With r2SCAN+D3(BJ), we obtain for I2Br (C2, no. 5) (+3% uniaxial strain along [010]) a softest optical mode frequency at q = 0 (negative if unstable) of 28.44 cm⁻¹.